## NbTaZr (Imma, #74)
r2SCAN results
unsigned quadrupole coupling constant (QCC) of Ta: 1038 MHz
highest ν_NQR(Ta): 222 MHz
electric field gradient (EFG) Vzz at niobium nuclei: 10.6 ×10²¹ V/m²
quadrupole asymmetry parameter for niobium: 0.27
unsigned quadrupole coupling constant (QCC) of Nb: 82.1 MHz
highest ν_NQR(Nb): 13.6 MHz

## Na2DyIO6 (P21/c)
r2SCAN results
remark: 4f levels left out
calculated minimum direct energy gap: 3.49 eV
calculated energy gap including spin-orbit interaction: 3.46 eV
calculated smallest same-k valence-to-conduction gap with SOC: 3.49 eV

## Rh₃MgB (Imm2, #44)
r2SCAN results
C_abs/V of a small sphere in water (400–700 nm): 15 μm²/μm³
C_abs/V of a small sphere in water (700–1350 nm): 4.1 μm²/μm³

## Sb2CNH3F14 (P21/m)
r2SCAN+rVV10 results
energy above hull (E_hull): 18 meV per atom
cohesive energy of the solid: 3.83 eV/atom
ρ: 3.49 g/cm3
spin-orbit-corrected formation energy per atom: -2.042 eV/atom

## AlGaPt₄Y₂ (P3̄m1, #164)
r2SCAN results
4d orbital population per Y atom (occupied states): 2.0
centre of gravity of the occupied Y 4d states with respect to the Fermi energy: -2.93 eV
5d orbital population per Pt atom (occupied states): 9.0
centre of gravity of the occupied Pt 5d states with respect to the Fermi energy: -3.50 eV
4s orbital population per Ga atom (occupied states): 1.2
centre of gravity of the occupied Ga 4s states with respect to the Fermi energy: -7.12 eV

## Ti₄O₇ (C2/m, #12)
r2SCAN+U results
energy above hull (E_hull): 43 meV per atom
ρ: 3.61 g/cm3
measured: Ti4O7 (triclinic, P-1): density 4.32 g/cm³ (X-ray density)

## SnAg₂TlBr₈ (P1̄, #2)
r2SCAN+rVV10 results
average volume per atom: 29.6 Å3/atom

## Li₆AsS₅At (P1, #1)
r2SCAN results
dNN(As–S): 2.17 Å
dNN(Li–S): 2.37 Å
dNN(Li–At): 3.05 Å

## Nb₂Te₃O₁₁ (P2₁2₁2, #18)
r2SCAN results
m*h,∥c: 0.68 m₀
m*h,a: 8.9 m₀

## Ir₄RuNi (Pmmm, #47)
r2SCAN results
average Bader volume of Ni: 9.8 Å3
average Bader volume of Ru: 12.5 Å3
average Bader volume of Ir: 14.7 Å3

## CaCN₂ (P2₁/c, #14)
r2SCAN results
energy above hull (E_hull): 67 meV per atom
cohesive energy of the solid: 5.78 eV/atom
ρ: 2.36 g/cm3
measured: CaCN2 (R-3m): density 2.3 g/cm³ (given as specific gravity)

## Ag₁₄PtPd (Amm2, #38)
r2SCAN results
(ρλ)_max (worst transport axis): 12.5 ×10⁻¹⁶ Ω m²